Calculated properties

We ran r²SCAN on an ordered alloy with Al on 1 of 16 Ru sites in Ru (P63/mmc) (neutral Ru15Al cell of symmetry P-6m2, in tension along [0001], other stresses relaxed) (remark: run without spin, though a magnetic state lies lower at the highest stress) and found that its length of the most stretched Ru–Ru bond at 0% tensile strain is 2.636 angstrom, its length of the most stretched Ru–Ru bond at 1% tensile strain is 2.652 angstrom, its length of the most stretched Ru–Ru bond at 2.5% tensile strain is 2.678 angstrom, its length of the most stretched Ru–Ru bond at 5% tensile strain is 2.727 angstrom, its length of the most stretched Ru–Ru bond at 7.5% tensile strain is 2.785 angstrom and its length of the most stretched Ru–Ru bond at 10% tensile strain is 2.907 angstrom.